First-principles data

WC predicts that Hg2MnReO6 (Fm-3m) (remark: not the ground state) has a net magnetic moment of 0.40 μB per atom.
r²SCAN predicts that Fe2B (I4/mcm) has a net magnetic moment of 1.48 μB per atom. When it is measured, the saturation moment per atom is 1.27 μB (CuAl2 type).